Crystal, Space group, System, Theory, Remark, Result
NH₂ adsorbed on Ir(100), -, simulation cell of 1.19 nm² in the surface plane, rev-vdW-DF2, "the surface itself rearranges; a forced packing, past saturation", electron work function at a surface coverage of 14.3 nm⁻² 2.76 eV; Bader net charge per adsorbed species (mean) at 14.3/nm² -0.31 e
AlCl adlayer on the Al/Cu-terminated (101) surface of θ-CuAl₂, -, simulation cell of 1.41 nm² in the surface plane, rev-vdW-DF2, -, electron work function at a surface coverage of 7.1 nm⁻² 5.42 eV; Bader net charge per adsorbed species (mean) at 7.1/nm² 0.26 e; electron work function at a surface coverage of 8.5 nm⁻² 5.34 eV; Bader net charge per adsorbed species (mean) at 8.5/nm² 0.27 e; electron work function at a surface coverage of 9.9 nm⁻² 5.35 eV; Bader net charge per adsorbed species (mean) at 9.9/nm² 0.24 e
Pd₂Al₃, P3̄m1, "free-standing [21̄1̄0] NW (diameter 0.76 nm), 12 atoms/cell, cell formula Al₇Pd₅", r2SCAN, this method missed its lab check on elements' work functions; partly reconstructed from the ideal cut, work function Φ 4.29 eV
Cu3Al, Pmmn, "free-standing 0.74 nm diameter [001] nanowire, with the a axis shorter than b, 16 atoms per repeat, as Al4Cu12", PBEsol on rescaled r2SCAN geometries, this method missed its lab check on elements' work functions, work function Φ 4.55 eV
"H-covered ZrN(100) at a coverage of 19.1 H atoms/nm², starting from the clean surface", -, lateral cell area of 0.84 nm², r2SCAN+rVV10, "a rebuilt layer, which a real surface needn't reach", WF 3.38 eV; work function change upon surface modification 1.10 eV
acac* on Al-terminated Ni₂Al₃(101̄1), -, "1.21 nm² cell, acac: acetylacetonate", rev-vdW-DF2, -, electron work function at a surface coverage of 0.8 nm⁻² 3.47 eV; Bader net charge per adsorbed species (mean) at 0.8/nm² -2.54 e; electron work function at a surface coverage of 1.7 nm⁻² 3.24 eV; Bader net charge per adsorbed species (mean) at 1.7/nm² -2.55 e; electron work function at a surface coverage of 2.5 nm⁻² 2.99 eV; Bader net charge per adsorbed species (mean) at 2.5/nm² -2.59 e
Ti, P6₃/mmc, "unsupported 3.01-nm-thick nanosheet with (0001) faces, made, number of atomic layers N = 13", RPBE on rescaled r2SCAN geometries, this method missed its lab check on elements' work functions, work function Φ 3.98 eV
adlayer of dmap on Al-terminated NiAl(100), -, "1.49 nm² cell, dmap: 1-dimethylamino-2-propoxide", rev-vdW-DF2, -, electron work function at a surface coverage of 2.7 nm⁻² 2.10 eV; Bader net charge per adsorbed species (mean) at 2.7/nm² -1.06 e; electron work function at a surface coverage of 3.3 nm⁻² 2.72 eV; Bader net charge per adsorbed species (mean) at 3.3/nm² -0.97 e; electron work function at a surface coverage of 4.0 nm⁻² 2.52 eV; Bader net charge per adsorbed species (mean) at 4.0/nm² -0.97 e